DFT results

## β-Si3N4(10-10) with 4.5 × 10¹⁴ NH2/cm² and 4.5 × 10¹⁴ NH/cm², etch step (*N)3Si(NH2) + HF(g) + HF(g) → (*N)2SiF(NH2) + *NH + HF(g) (HF breaking the Si-N back bond, with a second HF as the proton's relay), 1.32 nm² surface cell
HSE06-D3(BJ)//r2SCAN+rVV10 with a ωB97M-V cluster correction results
remark: r2SCAN+rVV10 missed its lab check on barriers; a higher saddle may lie on the way; a lower path may exist; the saddle covers only a later part of the step
transition-state energy (relative to the separated reactants): 0.26 eV

## amorphous In-Zn-O with In:Zn = 1:3, O atom (bonded to 2 In and 2 Zn; 2.70 Å from the defect) (the lower in shift of 2 such) at interstitial H (charge -1; as a hydroxyl; nearest metals Zn at 2.2 Å, Zn at 2.3 Å, In at 2.5 Å, In at 2.6 Å and In at 2.6 Å)
r²SCAN results
remark: not checked against measurements; a learned potential made the glass; it may ionize in a larger cell; metals trap two of the electrons, and in HSE06 such forms are almost never as stable as charge +1; includes a lasting rearrangement of the glass; without the cell's charged background, about 0.2 eV higher per unit of positive charge; with the core hole its sign may differ
initial-state O 1s binding-energy shift (relative to its element's mean in the defect-free film): -0.48 eV
initial-state O 1s binding-energy shift (relative to the same atom without the defect): -0.64 eV

## quartz (SiO2) in P3221, defect pair of an O vacancy defect and Sn substituting for Si, spin magnetic moments of 1 and 0 μB in charge states +1 and 0, respectively
r²SCAN results
remark: one charge is never the lowest (negative U); this method missed its lab check
transition level above valence band (+1/0): 1.04 eV
transition level below conduction band (+1/0): 5.56 eV

## Hf0.5Zr0.5O2 (Pca2₁), (111) film, -2% biaxial strain, Hf16Zr16O64 SQS cell, homogeneous polarization switching via Pbcm with O crossing the cation planes
GGA-PBEsol results
remark: the same calculation in r2SCAN+rVV10 missed its lab check; real films switch at far lower fields
intrinsic coercive field from the path's steepest slope (forward): 17.7 MV/cm
intrinsic coercive field from the path's steepest slope (backward): 16.6 MV/cm

## InGaZnO4 in P2/m, Co substituting for Ga, cation-ordered cell, M = 4 μB at charge 0, M = 3 μB at charge -1
HSE06 + one-dimensional multiphonon theory results
remark: other routes probably dominate; such values missed their lab check badly, and real capture can be far faster
direct multiphonon capture cross-section at 150 K (hole capture at charge -1): 3e-18 cm²
direct multiphonon capture cross-section at 450 K (hole capture at charge -1): 2.4e-17 cm²
direct multiphonon capture coefficient at 300 K (hole capture at charge -1): 6.7e-11 cm³/s
activation energy of the capture cross-section near 300 K (hole capture at charge -1): 0.06 eV

## S substituting for Al at the coincidence interface of NiAl(110) with bcc Ta(110), one solute atom per 0.70 nm², matched at 2:3 surface cells, rotated by 0°, Ta strained by 0.1% and 0.1%
r²SCAN results
remark: not checked against measurements; an idealized interface, with no sites tried inside the Ta; the conductor would break within itself first
free-surface segregation energy from a substitutional site in bulk NiAl (negative if bound) (solute on the NiAl fracture surface): -2.22 eV

## Si0.5Ge0.5(100)-(2×1), with one H on each dimer atom, then modified (H replaced by Cl: 6.5 per nm²), recoil ejection of Cl from the surface, topmost Cl, bonded to 1 surface Ge atom, initial velocity along the outward normal, 1.22 nm² supercell, T = 0 K
r2SCAN+rVV10 on r2SCAN geometries results
remark: not checked against measurements
frozen-atom removal energy (to take neutral Cl far away with every atom frozen): 3.67 eV

## H-terminated GaN(0001) apart from the reaction site, reaction NH2* + H* → NH3(g) (recombinative desorption) at two neighbouring top atoms (Ga-NH2 and Ga-H), H coverage of 3/4 monolayer, surface supercell of 1.05 nm²
RPBE//r2SCAN+rVV10 results
remark: r2SCAN+rVV10 missed its lab check on barriers; the surface rearranged as it relaxed
activation barrier: 1.40 eV
reverse barrier (from the adsorbed products): 0.50 eV
overall barrier (largest rise from any state to a later one, desorption included): 2.05 eV

## AlH2F adsorbed on the Al/Ni termination of NiAl(110)
rev-vdW-DF2 results
remark: this method missed its lab check on binding energies
harmonic free energy of adsorption at 10 Pa (200 °C): -0.70 eV
harmonic free energy of adsorption at 10 Pa (300 °C): -0.44 eV
harmonic free energy of adsorption at 10 Pa (400 °C): -0.19 eV

## SiH4* on Si-terminated Mo5Si3(110)
r2SCAN+rVV10//rev-vdW-DF2 results
remark: the same calculation in rev-vdW-DF2 missed its lab check on binding energies; some starts fell apart, so it may be short-lived
harmonic free energy of adsorption at 10 Pa (200 °C): -0.12 eV
harmonic free energy of adsorption at 10 Pa (300 °C): 0.11 eV
harmonic free energy of adsorption at 10 Pa (400 °C): 0.34 eV

## individual Na atom on a free-standing 1H-TaS2 membrane with a single-atom Ta vacancy
rev-vdW-DF2 results
remark: the same calculation in r2SCAN+rVV10 missed its lab check
binding energy (at its deepest site, against the free atom, positive if bound): 3.09 eV
energy relative to the free atom (at the transition state for passing through): -2.31 eV
energy relative to bulk Na (at its deepest site): -2.07 eV
energy relative to bulk Na (at the transition state for passing through): -1.30 eV
energy relative to an adatom on the pristine sheet (at its deepest site): -0.07 eV
energy relative to an adatom on the pristine sheet (at the transition state for passing through): 0.70 eV

## Pd + Cs system (two neutral atoms in free space), zero of energy at infinitely separated atoms, lowest electronic state obtained
scalar-relativistic r2SCAN results
remark: not checked against measurements
interaction energy (1.4 Å apart): 43.69 eV
interaction energy (1.5 Å apart): 27.24 eV
interaction energy (1.6 Å apart): 16.56 eV
interaction energy (1.8 Å apart): 5.073 eV
interaction energy (2 Å apart): 0.393 eV
interaction energy (2.2 Å apart): -1.333 eV